Calculated properties

Task: estimate the DFT-r2SCAN result for Co2NbZr2 (space group Immm).
Answer: electronic DOS in a window of about ±0.2 eV centered on the Fermi energy 0.848 states/eV per atom, G_Hill 43.03 GPa, Young's modulus (Voigt–Reuss–Hill average) 118.5 GPa, Poisson's ratio νH in the Hill approximation 0.377, speed of sound (longitudinal, polycrystalline) 5.297 km s⁻¹ and S-wave velocity of the polycrystalline material 2.356 km s⁻¹

Q: What does DFT-PBEsol give for Ta3Rh3Cu4 (space group P3m1)?
A: The electronic DOS in a window of about ±0.2 eV centered on the Fermi energy is 1.028 states/eV per atom.

Task: estimate the TM result for CsCl-type ruthenium monosilicide (space group Pm-3m).
Answer: electronic DOS in a window of about ±0.2 eV centered on the Fermi energy 0.123 states/eV per atom and energy difference ΔE with respect to the P4/nmm phase -200.7 meV per atom

Q: What does DFT-PBEsol give for CrNi6Sn (space group P4/mmm)?
A: The electronic DOS in a window of about ±0.2 eV centered on the Fermi energy is 0.925 states/eV per atom, the spin polarisation in the vicinity of the Fermi level is 61.85 %, the highest spin magnetic moment among all atomic sites is 1.682 Bohr magnetons, the E_MCA (positive: easy axis, negative: easy plane) is 0.003 meV per atom, the magnetocrystalline anisotropy constant K (K > 0 for an easy axis) is 0.037 MJ/m³ and the orbital moment of the most magnetic element is 0.007 Bohr magnetons.